1. tellurium-I, +1.6% (0001) biaxial strain: rev-vdW-DF2 wavenumber of the lowest-lying optical phonon at the Brillouin zone centre (negative if imaginary) 82.24 1/cm
2. InYSc2N4 in Pmm2: PET-OMAD-S (machine-learned potential) wavenumber of the lowest-lying optical phonon at the Brillouin zone centre (negative if imaginary) 82.36 1/cm
3. cubic AlZr3 in Pm-3n: PET-OMat-S (machine-learned potential) wavenumber of the lowest-lying optical phonon at the Brillouin zone centre (negative if imaginary) 102.4 1/cm
4. trigonal AlIn5N5P in P3m1: MACE-MPA-0 (machine-learned potential) wavenumber of the lowest-lying optical phonon at the Brillouin zone centre (negative if imaginary) 32.84 1/cm
5. trigonal ordered MoS0.5SeTe0.5 in P3m1: MACE-MPA-0+D3(BJ) (machine-learned potential) wavenumber of the lowest-lying optical phonon at the Brillouin zone centre (negative if imaginary) 18.54 1/cm
6. cubic strontium fluoride in Fm-3m, -1% (110) biaxial strain: PBEsol wavenumber of the lowest-lying optical phonon at the Brillouin zone centre (negative if imaginary) 216.9 1/cm, mean electronic dielectric constant ε_∞ 2.289, directionally averaged long-wavelength refractive index 1.513; vs experiment: unstrained SrF2 (Fm-3m): refractive index = 1.438 (at 538 nm); unstrained SrF2 (fluorite, Fm-3m): electronic permittivity = 2.07
7. K2CaZnF6 in P4/mmm: PET-MAD-S 1.6 (machine-learned potential) wavenumber of the lowest-lying optical phonon at the Brillouin zone centre (negative if imaginary) -51.67 1/cm
8. orthorhombic Fe2Mn in Fmmm: PET-OMat-S (machine-learned potential) wavenumber of the lowest-lying optical phonon at the Brillouin zone centre (negative if imaginary) 122.1 1/cm
9. trigonal As2GaN3 in P3m1: MACE-MPA-0 (machine-learned potential) wavenumber of the lowest-lying optical phonon at the Brillouin zone centre (negative if imaginary) -31.77 1/cm
10. HfMnW in Imma: SevenNet-0 (machine-learned potential) wavenumber of the lowest-lying optical phonon at the Brillouin zone centre (negative if imaginary) 63.60 1/cm
11. tungsten disulfide, two-dimensional (2D) nanosheet, isotropic in-plane strain of -1.5%: GFN1-xTB (tight binding) wavenumber of the lowest-lying optical phonon at the Brillouin zone centre (negative if imaginary) 313.1 1/cm
12. cubic AgCa2O6I in Fm-3m: PBEsol wavenumber of the lowest-lying optical phonon at the Brillouin zone centre (negative if imaginary) -233.8 1/cm
13. cubic CdLaLi2 in Fm-3m: MACE-MPA-0 (machine-learned potential) wavenumber of the lowest-lying optical phonon at the Brillouin zone centre (negative if imaginary) 70.83 1/cm
14. tetragonal HfSnO3 in I4/m: SevenNet-0 (machine-learned potential) wavenumber of the lowest-lying optical phonon at the Brillouin zone centre (negative if imaginary) -50.48 1/cm
15. low quartz (silica), +3.6% (0001) biaxial strain: PBEsol wavenumber of the lowest-lying optical phonon at the Brillouin zone centre (negative if imaginary) 98.02 1/cm, mean electronic dielectric constant ε_∞ 2.392, directionally averaged long-wavelength refractive index 1.547, signed birefringence (n_ε − n_ω) -0.003; vs experiment: unstrained SiO2 (quartz, P3121): refractive index = 1.553 (at 589.3 nm, 293 K), size of the birefringence = 0.009 (approximate value); unstrained SiO2 (α-quartz, P3121): electronic permittivity = 2.4
16. rhombohedral CaB2CrO6 in R-3: PET-OMat-S (machine-learned potential) wavenumber of the lowest-lying optical phonon at the Brillouin zone centre (negative if imaginary) 179.2 1/cm
17. orthorhombic SnMoS4 in Cmmm: MACE-MPA-0 (machine-learned potential) wavenumber of the lowest-lying optical phonon at the Brillouin zone centre (negative if imaginary) -65.44 1/cm
18. orthorhombic W3N8 in Cmmm: PET-OMAD-S (machine-learned potential) wavenumber of the lowest-lying optical phonon at the Brillouin zone centre (negative if imaginary) -238.7 1/cm
19. triclinic Rh2FeCuF12 in P-1: PET-OMat-S (machine-learned potential) wavenumber of the lowest-lying optical phonon at the Brillouin zone centre (negative if imaginary) 99.52 1/cm
20. Si3GeSn2 in I-4m2, at 2 GPa: SevenNet-l3i5 (machine-learned potential) wavenumber of the lowest-lying optical phonon at the Brillouin zone centre (negative if imaginary) 74.09 1/cm
21. cubic cadmium telluride, uniaxial strain ε = -1.6% along [001]: PBE wavenumber of the lowest-lying optical phonon at the Brillouin zone centre (negative if imaginary) 131.2 1/cm
22. rhombohedral ZnK4P2 in R-3m, (0001) biaxial strain, ε_∥ = +1%, ε_⊥ = 0: PBEsol wavenumber of the lowest-lying optical phonon at the Brillouin zone centre (negative if imaginary) 51.24 1/cm
23. GaAlP2 in P-4m2, +1% biaxial strain in the (001) plane, other dimensions held: PBE wavenumber of the lowest-lying optical phonon at the Brillouin zone centre (negative if imaginary) 126.5 1/cm, mean electronic dielectric constant ε_∞ 9.455, directionally averaged long-wavelength refractive index 3.075
24. rhombohedral lithium indium oxide in R-3m: MACE-MPA-0 (machine-learned potential) wavenumber of the lowest-lying optical phonon at the Brillouin zone centre (negative if imaginary) -148.9 1/cm